Simulation summary

| Formula | Symmetry | System | Method | Remark | Result |
|---|---|---|---|---|---|
| monoclinic ordered As4Se0.5S2.5 | No. 12 | - | mBEEF | doubtful: it includes the strain energy of another functional's geometry | formation energy 0.00 eV/atom |
| trigonal InMnGaCl6 | No. 149 | ferromagnetic order | r2SCAN meta-GGA | - | net magnetic moment 0.56 μB/atom |
| orthorhombic ScGe3 | No. 63 | - | MACE-MPA-0 (machine-learned potential) | - | volume 18.8 Å³/atom |
| tetragonal Nb8V | No. 139 | - | PET-MAD-S 1.6 (machine-learned potential) | - | bulk modulus 118 GPa |
| tetragonal ordered K0.5Na0.5AlGe | No. 99 | at a pressure of 6 GPa | DFT (PBEsol) | - | volume 20.4 Å³/atom |
| tetragonal WIn2OF5 | No. 107 | at a pressure of 6 GPa | DFT (PBEsol) | - | calculated band gap 0.00 eV |
| tetragonal Li2MgSiS4 | No. 82 | biaxial ε_∥ = -2%, (001) plane | DFT (PBEsol) | doubtful | hole mass (harmonic mean over directions) 1.836 m_e |
| Fe3Co2Al3 | R3m | - | MACE-MPA-0 (machine-learned potential) | - | volume 11.8 Å³/atom |
| LiTlTiF6 | P312 | +1.5% biaxial strain in the (0001) plane | r2SCAN meta-GGA | - | volume 15.9 Å³/atom |
| tetragonal MgTaPd6 | No. 123 | - | SevenNet-0 (machine-learned potential) | - | bulk modulus 144 GPa |
| tetragonal Sc5Mn4Cu | No. 123 | - | DFT (PBEsol) | - | density of states within about 0.2 eV of the Fermi level 1.315 states/eV per atom; spin polarisation near the Fermi level -65.23 %; largest spin moment on one atom 2.165 μB |
| rhombohedral ordered ZnSnS0.5Se0.5Te | No. 160 | - | DFT (PBEsol) | - | formation energy -0.30 eV/atom |